First-principles data

An In atom (bonded to 6 O; 3.76 Å from the defect) at interstitial H (charge -1; as H on metal; nearest metals In at 1.8 Å, In at 1.9 Å, Zn at 2.2 Å, Zn at 2.9 Å and Zn at 3.2 Å) in a-In–Ga–Zn–O with cation ratio In:Ga:Zn = 1:1:2 was studied in r²SCAN (remark: not checked against measurements; a learned potential made the glass; usually not the lowest form at this charge; includes a lasting rearrangement of the glass; without the cell's charged background, about 0.2 eV higher per unit of positive charge; with the core hole its sign may differ), where its initial-state ΔBE(In 1s) vs. the In mean in the defect-free film equals 0.02 eV and its initial-state In 1s core-level shift (CLS) from the same atom's binding energy in the pristine structure equals 0.06 eV.
The etch step *Ga + *OH + HCl(g) → *Ga-Cl + H2O(g) (HCl turning OH into H2O) on hydroxylated β-Ga2O3(010), with 5.8 terminal OH and 5.8 bridging OH per nm² (1.37 nm² cell) was studied in r2SCAN+rVV10, where its pre-reaction highest occupied energy level of the slab with respect to vacuum equals -6.92 eV, its lowest unoccupied level of the slab relative to the vacuum level before reaction equals -3.52 eV, its highest occupied energy level of the slab relative to vacuum after the reaction step and removal of any gaseous product equals -7.42 eV and its E_LUMO − E_vac of the slab (after the step, any gaseous product desorbed) equals -4.09 eV.
Within transition-state theory on optB88-vdW//r2SCAN+rVV10, trichloro(cyclopentadienyl)hafnium adsorbed on AlN(0001) with every outermost Al atom capped, 75% by NH2 and 25% by NH3 (1.00 nm² cell, gas at 10 Pa) (remark: not checked against measurements; the polar slab has an unscreened field) is found to have a log₁₀ of the equilibrium fractional surface coverage of the undissociated molecule at 250 °C, reactions excluded of -7.2.
The reaction O-H* + EtI → O-C2H5* + HI (EtI = iodoethane) on methyl-terminated amorphous SiO2 with residual OH (2.8 Si-CH3 and 1.4 OH per nm²), a model of SiOCH (1.45 nm² cell, gas at 10 Pa) was studied in transition-state theory on optB88-vdW//r2SCAN+rVV10 (remark: r2SCAN+rVV10 missed its lab check on sticking probabilities; one patch of a glass that a learned potential made; the slab may have a lower form), where its log10 of the net rate per site in s⁻¹ at 150 °C, ignoring competing reactions equals -15.5, its log10 of the net rate per site in s⁻¹ at 250 °C, ignoring competing reactions equals -12.4, its log10 of the net rate per site in s⁻¹ at 350 °C, ignoring competing reactions equals -10.3 and its log10 of the net rate per site in s⁻¹ at 450 °C, ignoring competing reactions equals -8.8.